Simulation summary

compound	space group	method	electron mass (along b) [m_e]	electron mass (at 9° from c) [m_e]	electron mass (at 9° from the normal to the bc plane) [m_e]
K3NaZn2Sn2	Pm	r²SCAN	0.33	1.1	1.3